DFT results

Ca4HfN8Nb3 (R-3m), O incorporated on the N sublattice (next to 3 Ca and 3 Nb), O doping level: 6.25% by r²SCAN+SOC -> N(E) within ~0.4 eV of EF 0.310 states/eV per atom
RhTi2 (I4/mmm) by DFT (PBEsol) -> N(E) within ~0.4 eV of EF 0.628 states/eV per atom
CdGeP2 (Cm) by HSE06 hybrid DFT -> N(E) within ~0.4 eV of EF 0.144 states/eV per atom
AlCoFe4 (P4/mmm) by r²SCAN+rVV10 -> N(E) within ~0.4 eV of EF 0.581 states/eV per atom, spin polarization P close to the Fermi level -48.61 %, largest atomic spin magnetic moment 2.899 μ_B
Al3Co2Ti (P4/mmm) by r2SCAN meta-GGA -> N(E) within ~0.4 eV of EF 0.542 states/eV per atom
orthorhombic CuLa2O4, Sn incorporated on the Cu sublattice, site fraction 1/4 by DFT-LDA -> N(E) within ~0.4 eV of EF 0.088 states/eV per atom
BaBiCaCuO5 (P4mm), neutral antisite Ca on the Ba sublattice, 36 atoms per supercell by r2SCAN meta-GGA -> N(E) within ~0.4 eV of EF 0.210 states/eV per atom, net spin magnetic moment per cell 0.000 μ_B, largest atomic spin magnetic moment 0.000 μ_B
FePdNi6 (P-6m2), neutral Fe-on-Ni antisite (site 1 of 2), 24-atom cell by BEEF-vdW -> N(E) within ~0.4 eV of EF 1.126 states/eV per atom, spin polarization P close to the Fermi level -64.60 %, net spin magnetic moment per cell 22.72 μ_B, largest atomic spin magnetic moment 2.877 μ_B
HfMoGe (Pnma) by DFT-LDA -> N(E) within ~0.4 eV of EF 0.472 states/eV per atom
IrNb6Ni (Pm-3), Au incorporated on the Ir sublattice, site fraction 1/4 by OFR2 -> N(E) within ~0.4 eV of EF 0.979 states/eV per atom
AgCu2 (C2/m), neutral Cu vacancy defect (site 3 of 3), 36 atoms per supercell by HSE12s -> N(E) within ~0.4 eV of EF 0.239 states/eV per atom
Al4HfNi2Zn (I4/mmm), Ta incorporated on the Hf sublattice, site fraction 1/4 by GAM -> N(E) within ~0.4 eV of EF 0.358 states/eV per atom
IN2Sr2 (C2/c), O incorporated on the N sublattice, site fraction 1/12 by r²SCAN+D3(BJ) -> N(E) within ~0.4 eV of EF 0.365 states/eV per atom
Ca2Ir3Si (R-3m) by HSE06 hybrid DFT -> N(E) within ~0.4 eV of EF 0.417 states/eV per atom
Al3Ni2Ti (P4/mmm), Ta incorporated on the Ti sublattice, site fraction 1/4 by HSE06 hybrid DFT -> N(E) within ~0.4 eV of EF 0.358 states/eV per atom
TaW4S8Se2 (P1), P substituting for Se (site 2 of 2), 1 in 4 by optPBE-vdW (remark: doubtful: the average over energy may be far from the value at the Fermi level itself, and can even change the other way) -> N(E) within ~0.4 eV of EF 0.305 states/eV per atom
Al2IrLa (R3m) by WC -> N(E) within ~0.4 eV of EF 0.704 states/eV per atom
AsLa2Te (R3m) by SCAN+rVV10 -> N(E) within ~0.4 eV of EF 0.501 states/eV per atom
Cu2Sc3Zn (P-3m1), neutral Cu vacancy defect (site 3 of 3), 36 atoms per supercell by r2SCAN meta-GGA -> N(E) within ~0.4 eV of EF 0.770 states/eV per atom
AlCo7 (Fm-3m), neutral B in an interstitial position, 32 atoms per supercell by DFT-LDA -> N(E) within ~0.4 eV of EF 1.470 states/eV per atom, spin polarization P close to the Fermi level -38.08 %, largest atomic spin magnetic moment 1.375 μ_B
Al2Ga2Rh3 (R-3m), Pb incorporated on the Al sublattice, site fraction 1/8 by r²SCAN+SOC -> N(E) within ~0.4 eV of EF 0.392 states/eV per atom
Mg6ZnIn2 (P-62m), Cd substituting for Mg (12-fold site), 1 in 18 by HSE06 hybrid DFT -> N(E) within ~0.4 eV of EF 0.342 states/eV per atom
AuNb3 (Pm-3n), Sc incorporated on the Nb sublattice, site fraction 1/24 by r2SCAN meta-GGA -> N(E) within ~0.4 eV of EF 1.079 states/eV per atom
SrPtGa6 (P4/mmm), neutral Ga vacancy (9-fold site), 32-atom cell by DFT (PBEsol) -> N(E) within ~0.4 eV of EF 0.333 states/eV per atom